| Compound | Space group | Case | Theory | Remark | Result |
|---|---|---|---|---|---|
| additional Tl atom in porous low-k organosilicate (SiCOH) containing two CH3 groups for every three Si | - | mean over cells' lowest sites | HSE06 on r2SCAN geometries | not checked against measurements; the glass is a bond-switching model | charge-state transition level (1+/0) referenced to the VBM 5.01 eV |
| amine-functionalized monoclinic HfO2(001) bearing 3.8 bridging NH2 and 3.8 bridging OH groups per square nanometer | - | O atom (bonded to C) of intact adsorbed CO2, coverage 0.95 per nm² | r2SCAN+rVV10 | the surface is metastable, as it has a lower form; at best metastable, as a reacted form is lower | O–C bond length 1.20 Å; height above the topmost non-hydrogen atom of the adsorbate-free surface 2.0 Å |
| amorphous In-Ga-Zn oxide (In:Ga:Zn = 2:1:1) | - | Zn atom (with a share of the trapped electrons; neighbours O at 1.94, 1.95 and 2.20 Å; nearest metal In at 2.61 Å; 4.12 Å from the defect) at interstitial H (charge -1; as a hydroxyl; nearest metals Ga at 2.4 Å, In at 2.5 Å, Ga at 2.7 Å, Zn at 2.7 Å and In at 2.7 Å) | HSE06 ΔSCF on r2SCAN geometries | not checked against measurements; a learned potential made the glass; metals trap two of the electrons, and in HSE06 such forms are almost never as stable as charge +1; includes a lasting rearrangement of the glass; without the cell's charged background, about 0.2 eV higher per unit of positive charge | Zn 2p core-level binding energy shift relative to the Zn average in the defect-free film 0.11 eV |
| zinc-blende GaP | F-43m | O on P's site next to Si on Ga's site, charge +1, spin 1/2, about Cs symmetry, nucleus: Ga with 4 P at 2.36 to 2.38 Å, 3.8 Å from the atom with the most spin, mean of 2 alike | PBEsol on HSE06 geometries | this charge is never the stable one; the isotropic part lacks core polarization | ⁶⁹Ga isotropic hyperfine coupling 44.8 MHz; dipolar hyperfine coupling T(⁶⁹Ga) (A∥ = A_iso + 2T) 2.66 MHz |
| the third transition state in the aqueous cleavage of the Si-O bond of SiF3-OGa(OH)2(H2O) (a cluster model of a silicate of Ga) by HF | - | 3 further explicit waters, etchant at 1 mol/L, associative path; at this point: Si-O forms | ωB97M-V/SMD//B3LYP-D4 | - | Si–O(leaving group) Wiberg bond index 0.56; intrinsic atomic orbital (IAO) charge on the Si center 2.06 e; IAO charge on the leaving O -0.83 e; WBI(Si–O, forming) 0.05 |
| O vacancy with added N near the amorphous HfO2/amorphous In3GaZn2O8 interface | - | 2.9 Å into the amorphous In3GaZn2O8 from interface 1 | HSE06 hybrid DFT | one site in one model; includes a wider rearrangement of the stack; a lower structure may be missing; its depth differs with its charge; not checked against measurements | binding energy of N relative to a free N atom (positive if bound), Fermi level at midgap of amorphous In3GaZn2O8 1.89 eV |
| O vacancy with added H near the interface of amorphous Al2O3 on SnO(001) | - | 2.7 Å into the SnO from interface 1 | HISS | one site in one model; shallow levels aren't counted; the passivant doesn't stay bonded at the defect; includes a wider rearrangement of the stack; its depth differs with its charge | charge state stable throughout the band gap of SnO 3 e |
| Ge–Si bond cleavage in GeH(SiH3)(OH)-SiH3 (a cluster model of SiGe) by HF together with H3O⁺ in aqueous solution | - | 3 further explicit waters, etchant at 1 mol/L, its parts already together, direct path with no adduct | ωB97M-V/SMD//B3LYP-D4 | this method missed its lab check; ωB97M-V's barriers for Ge and SiGe are far above those from measured etch rates | gas-phase electronic energy component of the Gibbs free energy of activation at 25 °C 126.1 kJ/mol; implicit solvation term in ΔG‡ (25 °C) -30.1 kJ/mol; zero-point energy contribution to the Gibbs free energy of activation at 25 °C 3.1 kJ/mol; thermal enthalpy correction to ΔG‡ (excluding ZPE) at 25 °C 1.2 kJ/mol; contribution of the entropy of activation to ΔG‡ at 25 °C (−TΔS‡) 52.5 kJ/mol |
| a-SiC:H with 42 at.% H (modeled as Si40C44H60) | - | reaction Si-Si + CH3OH → Si-OCH3 + H-Si of one molecule with one Si-Si bond, at one 2.39 Å bond picked for a low transition state, with the attacked Si bonded to 2 C and 2 Si, and the leaving Si to 1 H, 2 C and 1 Si at angles of 98°, 116° and 116° to the bond | transition-state theory on r2SCAN+rVV10 | not checked against measurements; the glass is a bond-switching model; may be several orders of magnitude too high; no tunnelling or back reaction | log10 rate coefficient (s⁻¹, molecule already at the bond, 25 °C) -11.4; lg r at 25 °C (reaction frequency r per bond in s⁻¹, gas uptake equilibrated at 1 bar) -24.5 |
| amorphous Ga-Zn oxide (Ga:Zn = 5:1) | - | O atom (neighbours Ga at 1.87 Å (which has 4 O), Ga at 1.88 Å (4 O), Zn at 1.93 Å (4 O); 2.53 Å from the defect) at an O vacancy (charge 0; the missing O was bonded to 2 Ga and 1 Zn; nearest metals Ga at 1.6 Å, Ga at 1.6 Å, Zn at 2.3 Å, Ga at 2.9 Å and Ga at 3.2 Å), 1 eV broadening, energy scale calibrated to ZnO's measured peak | r2SCAN with half a core hole | such values missed their lab check; a learned potential made the glass | photon energy at which the O K-edge absorption cross section first reaches 0.25 Mb 532.86 eV; O K-edge XAS intensity-weighted average energy (IWAE, 528–548 eV) 539.17 eV; position of the 1st of 5 absorption peaks at the O K edge 534.5 eV; photon energy of O K-edge absorption peak 2 of 5 537.5 eV; oxygen K-edge NEXAFS peak position (3rd peak out of 5) 539.2 eV; location of the 4th of 5 maxima in the O K-edge absorption cross-section 541.5 eV |
| NO adsorbed on Ru(0001) precovered with 2.0 CH2CHCHCH2 per nm² | - | 1.02 nm² cell | rev-vdW-DF2 | - | smallest bond length between N of the adsorbate and Ru of the surface 2.00 Å; nitrogen–oxygen bond length in the adsorbate 1.25 Å |
| rocksalt ZrN | Fm-3m, No. 225 | sulfur atom occupying a zirconium lattice site | DFT (PBEsol) | not checked against measurements | formation energy change ΔE_form for a -1.5% hydrostatic change in cell volume 138 meV; formation energy change ΔE_form for a +1.5% hydrostatic change in cell volume -143 meV; change in defect formation energy at -2% biaxial strain in the (001) plane, most favorable orientation 205 meV; change in defect formation energy at +2% biaxial strain in the (001) plane, most favorable orientation -357 meV; formation energy at -1% strain under [100] uniaxial stress relative to the unstrained crystal, energetically most favourable orientation 51 meV; formation energy at +1% strain under [100] uniaxial stress relative to the unstrained crystal, energetically most favourable orientation -85 meV |